Computed values

1. Sr2InNbO6 [P21/c], (010) surface, 5.8 Å film: r2SCAN+D3(BJ)-ATM (remark: doubtful: it includes the strain energy of another functional's geometry) specific surface energy 1.24 J m⁻²
2. ScNiGe [Pnma], (010) surface, 4.0 Å film: DFT-LDA (remark: doubtful: it includes the strain energy of another functional's geometry) specific surface energy 2.09 J m⁻²
3. TiNbSi4 [C2/m], (001) surface, 14.3 Å film: HSEsol (remark: doubtful: it includes the strain energy of another functional's geometry) specific surface energy 1.86 J m⁻²
4. BNTi<sub>2</sub> [Cmcm], (001) surface plane, 6.0 Å film: DFT (PBEsol) specific surface energy 3.16 J m⁻²
5. GaIn<sub>2</sub>P<sub>2</sub>Sb [Imm2], (010) surface plane, 6.3 Å film: mBEEF (remark: doubtful: it includes the strain energy of another functional's geometry) specific surface energy 0.68 J m⁻²
6. Ga<sub>2</sub>O<sub>6</sub>Sr<sub>3</sub> [I4/mmm], (101) surface plane, 11.3 Å film: vdW-DF2 (remark: doubtful: it includes the strain energy of another functional's geometry) specific surface energy 0.79 J m⁻²
7. C<sub>3</sub>O<sub>2</sub>Ti<sub>6</sub> [C2/m], (110) surface plane, 8.7 Å film: HSE06 hybrid DFT (remark: doubtful: it includes the strain energy of another functional's geometry) specific surface energy 2.82 J m⁻²
8. CoMn<sub>2</sub>Zn [F-43m], (110) surface plane, 4.0 Å film: DFT (PBEsol) specific surface energy 2.32 J m⁻²
9. AuMg<sub>4</sub>Pd<sub>3</sub> [R-3m], (11-20) surface plane, 6.7 Å film: HSE06 hybrid DFT (remark: doubtful: it includes the strain energy of another functional's geometry) specific surface energy 1.06 J m⁻²
10. In<sub>3</sub>PtSn<sub>2</sub>Y<sub>3</sub> [P-62m], (10-10) surface plane, 19.5 Å film: r2SCAN meta-GGA specific surface energy 0.66 J m⁻²
11. AgSe<sub>2</sub>Y [P-42<sub>1</sub>m], (100) surface plane, 16.6 Å film: r2SCAN meta-GGA specific surface energy 0.56 J m⁻²
12. Ce2Ru2Al [Cmce], (010) surface, 9.9 Å film: MACE-MPA-0 (machine-learned potential) specific surface energy 1.08 J m⁻²
13. Au<sub>2</sub>GaSr [P6<sub>3</sub>/mmc], (10-10) surface plane, 11.7 Å film: r2SCAN meta-GGA specific surface energy 1.04 J m⁻²
14. Ag<sub>4</sub>CaP<sub>2</sub> [P4<sub>2</sub>/mnm], (001) surface plane, 10.2 Å film: r2SCAN meta-GGA specific surface energy 0.81 J m⁻²
15. cadmium telluride (CdTe) [Pnma], (001) surface plane, 11.5 Å film: DFT (PBEsol) specific surface energy 0.15 J m⁻²
16. AlGeSc [C2/m], (100) surface plane, 16.4 Å film: PET-OMAD-S (machine-learned potential) specific surface energy 1.08 J m⁻²